First-principles data

PET-OMat-S (machine-learned potential) run on AuCuPdSn in Ama2 finished: lowest zone-center optical phonon frequency (negative if imaginary) = 41.20 cm⁻¹
EAM (force field) run on Pt-Cu compound Pt8Cu in I4/mmm finished: lowest zone-center optical phonon frequency (negative if imaginary) = 83.04 cm⁻¹
GGA-PBEsol run on Pt2TeSe6 in P-31m (remark: doubtful: differences from other cells or methods may come from unequal k-meshes, smearings or other settings) finished: lowest zone-center optical phonon frequency (negative if imaginary) = 46.69 cm⁻¹
rigid-ion Morse (force field) run on MgAl2GeO6 in R3 finished: lowest zone-center optical phonon frequency (negative if imaginary) = 223.1 cm⁻¹
MACE-MPA-0 (machine-learned potential) run on lead tin mercury sulfide Pb2SnHgS4 in P2/m finished: lowest zone-center optical phonon frequency (negative if imaginary) = -64.23 cm⁻¹
optB88-vdW run on TlInF2 in Amm2 finished: lowest zone-center optical phonon frequency (negative if imaginary) = 30.43 cm⁻¹
PET-OMat-S (machine-learned potential) run on calcium ruthenium iron phosphide CaRuFeP2 in I-4m2 finished: lowest zone-center optical phonon frequency (negative if imaginary) = 171.1 cm⁻¹
MACE-MPA-0 (machine-learned potential) run on MgCdHg2S4 in P3m1 finished: lowest zone-center optical phonon frequency (negative if imaginary) = 16.40 cm⁻¹
PET-MAD-S 1.6 (machine-learned potential) run on MoAsP in P2/c finished: lowest zone-center optical phonon frequency (negative if imaginary) = 116.2 cm⁻¹
HSE06+D3 run on monoclinic benzene (C6H6) finished: lowest zone-center optical phonon frequency (negative if imaginary) = 47.84 cm⁻¹
GGA-PBEsol run on calcium nickel cobalt carbide CaNiCoC2 in I-4m2 finished: lowest zone-center optical phonon frequency (negative if imaginary) = 117.0 cm⁻¹
PET-MAD-S 1.6 (machine-learned potential) run on AuIF6 in Fm-3m finished: lowest zone-center optical phonon frequency (negative if imaginary) = 26.61 cm⁻¹
PET-OMat-S+D3(BJ) (machine-learned potential) run on C2H4O2SSe in Pc, at 4.5 GPa finished: lowest zone-center optical phonon frequency (negative if imaginary) = 85.17 cm⁻¹
GGA-PBEsol run on zirconium vanadium antimonide ZrVSb in I4/mmm finished: lowest zone-center optical phonon frequency (negative if imaginary) = 94.09 cm⁻¹
MACE-MPA-0 (machine-learned potential) run on Fe5Ir in P4/mmm finished: lowest zone-center optical phonon frequency (negative if imaginary) = 107.7 cm⁻¹
PET-OMat-S (machine-learned potential) run on Ru-Co-Ni compound RuCo4Ni5 in P3m1 finished: lowest zone-center optical phonon frequency (negative if imaginary) = 43.07 cm⁻¹
HSE run on Ru-Mo-Ni compound Ru3Mo3Ni2 in P4mm finished: lowest zone-center optical phonon frequency (negative if imaginary) = 123.0 cm⁻¹
PET-OMAD-S (machine-learned potential) run on HfSi6CGe6 in Cm finished: lowest zone-center optical phonon frequency (negative if imaginary) = 47.31 cm⁻¹
GGA-PBEsol run on Ag-Au compound Ag9Au in Pmmm finished: lowest zone-center optical phonon frequency (negative if imaginary) = 31.55 cm⁻¹
DFT-LDA run on thallium sodium silver oxide TlNa2AgO2 in I4/mmm finished: lowest zone-center optical phonon frequency (negative if imaginary) = -40.13 cm⁻¹
GGA-PBEsol run on CaBiPO6 in P312 finished: lowest zone-center optical phonon frequency (negative if imaginary) = 109.3 cm⁻¹, ⟨ε∞⟩ = 4.532, static refractive index n(0) averaged over directions = 2.129
GGA-PBEsol run on Zr-Co-Al compound ZrCo3Al2 in P4/mmm finished: lowest zone-center optical phonon frequency (negative if imaginary) = 116.5 cm⁻¹
GGA-PBEsol run on Ga3AlPBi3 in Pmm2 finished: lowest zone-center optical phonon frequency (negative if imaginary) = 27.81 cm⁻¹
PET-OMAD-S+D3(BJ) (machine-learned potential) run on beryllium oxide BeO in P4_2/mnm, +0.5% equibiaxial strain in (001) finished: lowest zone-center optical phonon frequency (negative if imaginary) = 157.8 cm⁻¹
DFT-LDA run on sodium aluminum selenide NaAlSe2 in P-3m1 finished: lowest zone-center optical phonon frequency (negative if imaginary) = 126.2 cm⁻¹, ⟨ε∞⟩ = 6.632, static refractive index n(0) averaged over directions = 2.575, ne − no = -0.320
GGA-PBEsol run on Pb2HgSeTe2 in I4/mmm finished: lowest zone-center optical phonon frequency (negative if imaginary) = -52.08 cm⁻¹
GGA-PBEsol run on barium strontium lutetium oxide BaSr2Lu2O6 in I4/mmm finished: lowest zone-center optical phonon frequency (negative if imaginary) = -70.38 cm⁻¹, ⟨ε∞⟩ = 4.109, static refractive index n(0) averaged over directions = 2.027, ne − no = 0.060
PET-OMat-S (machine-learned potential) run on Ta-Co-Cu compound TaCo4Cu in F-43m finished: lowest zone-center optical phonon frequency (negative if imaginary) = 100.6 cm⁻¹
PET-OMat-S (machine-learned potential) run on niobium zirconium boride Nb4ZrB6 in Cmmm finished: lowest zone-center optical phonon frequency (negative if imaginary) = 136.0 cm⁻¹
HSE06+D3(BJ) run on C28H16S2 in P2_1/c, at 3 GPa finished: lowest zone-center optical phonon frequency (negative if imaginary) = 26.94 cm⁻¹
PET-OMat-S (machine-learned potential) run on magnesium lead tin sulfide MgPb3Sn2S6 in P3m1 finished: lowest zone-center optical phonon frequency (negative if imaginary) = 27.71 cm⁻¹
r2SCAN+D3(BJ) run on C18H10Cl2N2O4 in P21/c finished: lowest zone-center optical phonon frequency (negative if imaginary) = 27.05 cm⁻¹